First-principles data

Formula & Case & Theory & Remark & Result \\
\hline
reduced-density amorphous InGaZnO$_{4}$ (ρ = 5.24 g cm⁻³) & O atom (bonded to 2 In and 2 Zn; 3.78 Å from the defect) at an O vacancy holding one H (charge -1; as H on metal; the missing O was bonded to 1 In and 2 Zn; nearest metals In at 1.7 Å, Zn at 1.8 Å, Zn at 1.9 Å, Zn at 2.5 Å and Zn at 3.2 Å) & r²SCAN & such values missed their lab check; a learned potential made the glass; metals trap two of the electrons, and in HSE06 such forms are almost never as stable as charge +1 & oxygen-17 quadrupolar coupling C_Q 0.93 MHz; electric-field-gradient (EFG) asymmetry η 0.72 \\
a-In–Ga–Zn–O with cation ratio In:Ga:Zn = 5:1:3 & O atom (bonded to 2 In and 1 Zn; 3.32 Å from the defect) at an O vacancy (charge +2; the missing O was bonded to 1 Ga and 2 Zn; nearest metals Zn at 2.4 Å, Ga at 2.5 Å, Zn at 2.7 Å, Zn at 3.0 Å and Zn at 3.4 Å) & r²SCAN & such values missed their lab check; a learned potential made the glass; includes a lasting rearrangement of the glass & oxygen-17 quadrupolar coupling C_Q 5.53 MHz; electric-field-gradient (EFG) asymmetry η 0.51 \\
a-In–Ga–Zn–O with cation ratio In:Ga:Zn = 3:2:1 & O atom (bonded to 3 In and 1 Zn; 2.99 Å from the defect) at an O vacancy (charge +2; the missing O was bonded to 2 In and 1 Ga; nearest metals In at 2.2 Å, Ga at 2.3 Å, In at 2.6 Å, In at 3.0 Å and Ga at 3.4 Å) & r²SCAN & such values missed their lab check; a learned potential made the glass & oxygen-17 quadrupolar coupling C_Q 2.91 MHz; electric-field-gradient (EFG) asymmetry η 0.15 \\
amorphous In-Ga mixed oxide with a molar In-to-Ga ratio of 2:1 & O atom (bonded to 3 In and 1 Ga at 1.96 to 2.42 Å), defect-free, quenched sample 2 & r²SCAN & such values missed their lab check; a learned potential made the glass & oxygen-17 quadrupolar coupling C_Q 3.62 MHz; electric-field-gradient (EFG) asymmetry η 0.13 \\
a-In–Ga–Zn–O with cation ratio In:Ga:Zn = 4:1:1 & O atom (bonded to 4 In; 2.34 Å from the defect) at an O vacancy (charge +2; the missing O was bonded to 3 In and 1 Ga; nearest metals Ga at 1.6 Å, In at 2.1 Å, In at 2.5 Å, In at 2.8 Å and In at 3.3 Å) & r²SCAN & such values missed their lab check; a learned potential made the glass & oxygen-17 quadrupolar coupling C_Q 2.18 MHz; electric-field-gradient (EFG) asymmetry η 0.48 \\
amorphous In-Ga mixed oxide with a molar In-to-Ga ratio of 1:1 & O atom (bonded to 2 In and 1 Ga; to 2 In and 2 Ga without the defect; 2.64 Å from the defect) at an O vacancy (charge 0; the missing O was bonded to 4 In; nearest metals In at 1.7 Å, In at 2.1 Å, In at 2.5 Å, In at 2.6 Å and Ga at 3.8 Å) & LAK on r2SCAN geometries & such values missed their lab check; a learned potential made the glass; includes a lasting rearrangement of the glass; the sign means little, as η is near 1 & oxygen-17 quadrupolar coupling C_Q -1.27 MHz \\
amorphous In-Zn mixed oxide with a molar In-to-Zn ratio of 5:1 & O atom (bonded to 4 In; 3.13 Å from the defect) at interstitial H (charge -1; as H on metal; nearest metals In at 2.0 Å, In at 2.0 Å, In at 2.7 Å, In at 3.1 Å and In at 3.2 Å) & r²SCAN & such values missed their lab check; a learned potential made the glass; usually not the lowest form at this charge; includes a lasting rearrangement of the glass & oxygen-17 quadrupolar coupling C_Q -1.65 MHz; electric-field-gradient (EFG) asymmetry η 0.67 \\
a-In–Ga–Zn–O with cation ratio In:Ga:Zn = 3:1:2 & O atom (bonded to 3 In and 1 Zn; 3.53 Å from the defect) at interstitial H (charge -1; as a hydroxyl; nearest metals In at 2.6 Å, In at 2.6 Å, Ga at 2.7 Å, Zn at 2.8 Å and In at 3.1 Å) & r²SCAN & such values missed their lab check; a learned potential made the glass; it may ionize in a larger cell; metals trap two of the electrons, and in HSE06 such forms are almost never as stable as charge +1 & oxygen-17 quadrupolar coupling C_Q 3.16 MHz; electric-field-gradient (EFG) asymmetry η 0.46 \\